Calculated properties

formula	symmetry	system	theory	remark	result
amorphous InGaZnO_x (In/Ga/Zn molar ratio 1/4/1)	-	O atom (neighbours Ga at 1.83 Å (which has 4 O), Ga at 1.92 Å (5 O), Ga at 1.94 Å (5 O)), quenched structure 3, no defects, broadening of 1 eV, energy axis shifted so the ZnO peak matches experiment	LAK with a full core hole on r2SCAN geometries	such values missed their lab check; a learned potential made the glass	rising-edge energy at 0.25 Mb in the O K-edge absorption spectrum 532.55 eV; normalized first moment of the O K-edge XAS spectrum over 528–548 eV 539.32 eV; O K-edge XAS peak position (1st of 4 peaks) 534.6 eV; O K-edge XAS peak position (peak 2 of 4) 538.2 eV; oxygen K-edge NEXAFS peak position (3rd peak out of 4) 542.8 eV; O K-edge XAS peak position (4th of 4 peaks) 546.4 eV
oxidation by aqueous peracetic acid plus HF of the Si-Si back bond of Si(OH)F-Si on an edge of an H-capped Si10 cluster ((100) model)	-	3 extra explicit H2O, preassociated etchant at 1 mol/L, multistep oxidation	ωB97M-V/SMD//B3LYP-D4	this method missed its lab check	electronic energy of the post-reactive complex measured from the reactants at infinite separation -580.5 kJ mol⁻¹
carbon (C)	Fd-3m, #227	substitutional N adjacent to a C vacancy, charge 0, spin 1/2, about Cs symmetry, nucleus: C with 4 C at 1.53 to 1.55 Å, 2.42 Å from the atom with the most spin, mean of 2 alike, the higher in isotropic coupling's size of 2 such	DD-PBE0 on HSE06 geometries	may be spin-contaminated	¹³C isotropic hyperfine parameter a<sub>iso</sub> 32.4 MHz; anisotropic ¹³C HFC A<sub>aniso</sub> (A∥ = A<sub>iso</sub> + 2A_aniso) 4.80 MHz; atomic spin population (Voronoi partitioning) 0.038 electrons
3C-silicon carbide	F-43m, #216	Mo substitutional on Si, 3C polytype, q = +1, S = 1/2, ≈D<sub>2d</sub>	DD-PBE0 on HSE06 geometries	-	combined contribution of all carbon atoms to the net spin magnetisation 0.09 electrons; combined contribution of all molybdenum atoms to the net spin magnetisation 0.76 electrons; combined contribution of all silicon atoms to the net spin magnetisation 0.14 electrons